Simulation summary

Calculations on indium substituting for silicon near the interface of amorphous SiO$_{2}$ on amorphous InGaZnO$_{4}$, model 2 (interface 1, depth 0.3 Å into a-SiO$_{2}$, 4 oxygen neighbors) with TASK (remark: one site in one model; shallow levels aren't counted) yield a stable charge across the gap of amorphous InGaZnO4 of -1 e.
Calculations on C_O with added F near the a-HfO$_{2}$/a-InGaZnO$_{4}$ interface (depth in a-InGaZnO$_{4}$ = 3.1 Å, relative to interface 1) with r²SCAN (remark: one site in one model; shallow levels aren't counted; includes a wider rearrangement of the stack) yield a stable charge across the gap of amorphous InGaZnO4 of 5 e.